Simulation summary

A sheet of HfZrV2Se8 (C2/m) (1 layer) was studied in LDA, where its computed band gap equals 0.0 eV.
Br_Cl (site 2 of 2) in Na₂CaPbCl₆ (R3) (1 out of 18) was studied in WC, where its computed widest gap near the Fermi level equals 4.268 eV and its computed gap between filled and empty levels equals 4.268 eV.
Within HSE, ScHf₂Rh₄Zn (R3̄m) is found to have a computed band gap of 0.0 eV.
Ru₅Sn₇ (I4mm) was studied in MACE-MPA-0 (machine-learned potential), where its shear modulus (Hill average) equals 56.15 GPa, its Young's modulus (Hill average) equals 147.1 GPa, its elastic constant C11 equals 208.5 GPa, its elastic constant C12 equals 121.3 GPa, its elastic constant C13 equals 85.28 GPa and its elastic constant C33 equals 173.1 GPa.
Mn3FeNi12 (Cmmm) was studied in HISS, where its density of states within about 0.4 eV of the Fermi level equals 0.225 states/eV per atom, its spin polarisation near the Fermi level equals -20.74 % and its largest spin moment on one atom equals 4.000 μB.
Within rVV10, 1T-VSe2 (P-3m1) is found to have a lattice constant a of 3.415 Å and a lattice constant c of 6.175 Å. In experiments on VSe2 (P-3m1), a = 3.36, c = 6.13 Å (CdI2 type (C6)).
A 2D slab of ZrSnS₄ (C2/c) (2 layers thick) was studied in LDA, where its electron affinity equals 6.0 eV.
the Mn₂Sn₃O₈ (100) surface (C2/m) (10.0 Å slab) was studied in GGA-PBEsol, where its surface energy equals 0.4 J/m2.